MoPt$_{3}$Pd$_{3}$ in #176 by DFT-r2SCAN → theoretical band-gap energy 0.00 eV